CrB-type PtZr / r2SCAN meta-GGA / crystal density: 12.42 g/cm³ / E<sub>compound</sub> − E<sub>competing</sub> phases: -136 meV atom⁻¹ / cohesive energy per atom: 6.89 eV per atom / density of states at the Fermi energy: 0.38 per eV per atom
RbBS<sub>2</sub> [R-3c] / r2SCAN meta-GGA / crystal density: 2.41 g/cm³ / E<sub>compound</sub> − E<sub>competing</sub> phases: -43 meV atom⁻¹ / cohesive energy per atom: 4.24 eV per atom
P2Te3 [R-3m] / r2SCAN+D4 / crystal density: 5.66 g/cm³ / E<sub>compound</sub> − E<sub>competing</sub> phases: 195 meV atom⁻¹
wurtzite-stannite HgAg<sub>2</sub>GeS<sub>4</sub> / r2SCAN+rVV10 / crystal density: 5.64 g/cm³ / E<sub>compound</sub> − E<sub>competing</sub> phases: -3 meV atom⁻¹ / cohesive energy per atom: 3.21 eV per atom [measured: HgAg2GeS4 (orthorhombic): density = 5.629 g/cm³ (calculated from X-ray cell)]
ErRh2CuB [P4/mmm, no. 123] / r2SCAN meta-GGA / crystal density: 10.52 g/cm³ / density of states at the Fermi energy: 0.288 per eV per atom
Ni<sub>4</sub>RbAs<sub>3</sub> [P4/mmm] / r2SCAN+rVV10 / crystal density: 6.39 g/cm³ / E<sub>compound</sub> − E<sub>competing</sub> phases: 33 meV atom⁻¹ / cohesive energy per atom: 4.06 eV per atom / density of states at the Fermi energy: 0.61 per eV per atom
Co<sub>3</sub>Y<sub>2</sub>Ge<sub>5</sub> [Ibam] / r2SCAN meta-GGA / crystal density: 7.40 g/cm³ / E<sub>compound</sub> − E<sub>competing</sub> phases: 0 meV atom⁻¹ / cohesive energy per atom: 4.71 eV per atom / density of states at the Fermi energy: 0.47 per eV per atom
Tl<sub>4</sub>As<sub>2</sub>S<sub>5</sub> [Cm] / r2SCAN+rVV10 / crystal density: 6.32 g/cm³ / E<sub>compound</sub> − E<sub>competing</sub> phases: 38 meV atom⁻¹ / cohesive energy per atom: 3.14 eV per atom
GaSr<sub>3</sub>Ge<sub>3</sub> [Imm2] / r2SCAN meta-GGA / crystal density: 4.79 g/cm³ / E<sub>compound</sub> − E<sub>competing</sub> phases: 20 meV atom⁻¹ / cohesive energy per atom: 3.50 eV per atom / density of states at the Fermi energy: 0.38 per eV per atom
HgGa<sub>2</sub>GeAs<sub>4</sub> [I-42m] / r2SCAN+rVV10 / crystal density: 6.24 g/cm³ / E<sub>compound</sub> − E<sub>competing</sub> phases: 38 meV atom⁻¹ / cohesive energy per atom: 3.09 eV per atom
laitakarite (Bi<sub>4</sub>Se<sub>3</sub>) / r2SCAN+rVV10 / crystal density: 8.28 g/cm³ / E<sub>compound</sub> − E<sub>competing</sub> phases: 5 meV atom⁻¹ / cohesive energy per atom: 2.90 eV per atom / density of states at the Fermi energy: 0.046 per eV per atom
BaSr4Ti5O15 [P4/mmm] / HSE06 hybrid DFT / crystal density: 5.37 g/cm³ / E<sub>compound</sub> − E<sub>competing</sub> phases: 3 meV atom⁻¹ [measured: Ba0.2Sr0.8TiO3 (alloy, cubic perovskite, Pm-3m): density = 5.317 g/cm³ (ceramic, X-ray (theoretical) density from measured unit cell volume, X-ray diffraction)]
Sc3Ni2 [P4/mbm] / r2SCAN+rVV10 / crystal density: 4.76 g/cm³ / E<sub>compound</sub> − E<sub>competing</sub> phases: 48 meV atom⁻¹ / cohesive energy per atom: 4.83 eV per atom / density of states at the Fermi energy: 0.72 per eV per atom
MgCaBa [I4/mmm] / r2SCAN meta-GGA / crystal density: 2.46 g/cm³ / cohesive energy per atom: 1.94 eV per atom / density of states at the Fermi energy: 0.94 per eV per atom
SnCdCu<sub>2</sub>Te<sub>2</sub>Se<sub>2</sub> [Fmm2] / r2SCAN+rVV10 / crystal density: 5.95 g/cm³ / E<sub>compound</sub> − E<sub>competing</sub> phases: 32 meV atom⁻¹ / cohesive energy per atom: 3.26 eV per atom / density of states at the Fermi energy: 0.01 per eV per atom
ZnNi<sub>2</sub>Tb<sub>2</sub> [Immm] / r2SCAN meta-GGA / crystal density: 9.16 g/cm³ / E<sub>compound</sub> − E<sub>competing</sub> phases: -14 meV atom⁻¹ / density of states at the Fermi energy: 0.57 per eV per atom
AlSe [P-6m2] / r2SCAN+rVV10 / crystal density: 3.52 g/cm³ / E<sub>compound</sub> − E<sub>competing</sub> phases: 11 meV atom⁻¹ / cohesive energy per atom: 4.04 eV per atom
Ga<sub>3</sub>LaSr [Cmcm] / r2SCAN+rVV10 / crystal density: 5.51 g/cm³ / E<sub>compound</sub> − E<sub>competing</sub> phases: 12 meV atom⁻¹ / cohesive energy per atom: 3.73 eV per atom / density of states at the Fermi energy: 0.52 per eV per atom
Fe<sub>6</sub>SiB<sub>2</sub> [P-62m] / r2SCAN meta-GGA / crystal density: 6.96 g/cm³ / E<sub>compound</sub> − E<sub>competing</sub> phases: 157 meV atom⁻¹ / cohesive energy per atom: 5.10 eV per atom / density of states at the Fermi energy: 0.32 per eV per atom
NiCrO<sub>4</sub>·H<sub>2</sub>O [C2/c] / r2SCAN+U / crystal density: 3.38 g/cm³ / E<sub>compound</sub> − E<sub>competing</sub> phases: -2 meV atom⁻¹
Co<sub>2</sub>KN<sub>2</sub> [I4/mcm] / DFT-LDA / crystal density: 3.89 g/cm³ / E<sub>compound</sub> − E<sub>competing</sub> phases: 19 meV atom⁻¹ / density of states at the Fermi energy: 0.72 per eV per atom
Sc2Ni2Sn [P4/mbm] / r2SCAN meta-GGA / crystal density: 6.43 g/cm³ / E<sub>compound</sub> − E<sub>competing</sub> phases: 8 meV atom⁻¹ / cohesive energy per atom: 4.72 eV per atom / density of states at the Fermi energy: 0.69 per eV per atom
LaTiNbO6 [P3] / r2SCAN meta-GGA / crystal density: 5.12 g/cm³ / E<sub>compound</sub> − E<sub>competing</sub> phases: 21 meV atom⁻¹ / cohesive energy per atom: 6.94 eV per atom
Tb<sub>14</sub>Pb<sub>3</sub>Se<sub>24</sub> [C2] / r2SCAN+rVV10 / crystal density: 7.85 g/cm³ / E<sub>compound</sub> − E<sub>competing</sub> phases: 44 meV atom⁻¹